trigonal C2F3Sc4 (space group P-3m1, #164) was studied in rVV10, where its volume per atom equals 13.2 Å3/atom.
Within GGA-PBEsol, orthorhombic sodium aurate (space group Cmcm, #63) is found to have a volume per atom of 14.9 Å3/atom.
Within r²SCAN+SOC, hexagonal La3Mg3PdPt2 (space group P-62m, #189) is found to have a volume per atom of 23.6 Å3/atom.
monoclinic Hg2S2Se5Te3Zn8 (space group C2, #5) was studied in Stillinger-Weber (force field), where its volume per atom equals 24.9 Å3/atom.
Mg2CoAs2O8 (space group P-1) was studied in MACE-MPA-0 (machine-learned potential), where its volume per atom equals 12.7 Å3/atom.
monoclinic Ag2Ba2S2Se (space group C2/m, #12) was studied in GGA-PBEsol, where its volume per atom equals 27.2 Å3/atom.
tetragonal BaIn3Pt (space group P4/nmm, #129) was studied in GGA-PBEsol, where its volume per atom equals 26.3 Å3/atom.
monoclinic Ca2GeSnSr4Te8 (space group C2/m, #12) was studied in PET-OMat-S (machine-learned potential), where its volume per atom equals 34.9 Å3/atom.
tetragonal CoMoNi2 (space group I4/mmm, #139) was studied in r²SCAN, where its volume per atom equals 11.4 Å3/atom.
rhombohedral AuLi2Sn3Sr3 (space group R32, #155) was studied in PET-OMAD-S (machine-learned potential), where its volume per atom equals 26.5 Å3/atom.
cubic Cu2GaZr (space group Fm-3m, #225) was studied in r²SCAN+SOC, where its volume per atom equals 14.8 Å3/atom.
Cs2LiSb (space group Cmcm) was studied in r²SCAN, where its volume per atom equals 44.0 Å3/atom.
Nb8SnAu3C4 (space group Imm2) was studied in GGA-PBEsol, where its volume per atom equals 14.8 Å3/atom.
monoclinic GeMg2O8Sn2 (space group C2, #5) was studied in GGA-PBEsol, where its volume per atom equals 11.8 Å3/atom.
Within r²SCAN, triclinic HfO5W (space group P1, #1) is found to have a volume per atom of 13.7 Å3/atom.
Within GGA-PBEsol, monoclinic C3La5Se3Y (space group Cm, #8) is found to have a volume per atom of 23.2 Å3/atom.
hexagonal FeSb2Sc3Ti3 (space group P-62m, #189) was studied in GGA-PBEsol, where its volume per atom equals 19.2 Å3/atom.
trigonal Cs2F6Pb (space group P-3m1, #164) was studied in HSE, where its volume per atom equals 20.8 Å3/atom.
Within GGA-PBEsol, tetragonal BrCl5PdTl2 (space group I4mm, #107) is found to have a volume per atom of 25.5 Å3/atom.
La3YO6 (space group Cm) was studied in GGA-PBEsol, where its volume per atom equals 15.3 Å3/atom.
Within GGA-PBEsol, orthorhombic AsP2Pd6Sn3Sr3 (space group Fmm2, #42) is found to have a volume per atom of 20.5 Å3/atom.
Within GGA-PBEsol, tetragonal BiCa2Pb2SSb (space group I4mm, #107) is found to have a volume per atom of 31.1 Å3/atom.
CuCd2GaTeS3 (space group Cm) was studied in GGA-PBEsol, where its volume per atom equals 23.4 Å3/atom.
tetragonal N2SrTi (space group P4/nmm, #129) was studied in GGA-PBEsol, where its volume per atom equals 14.2 Å3/atom.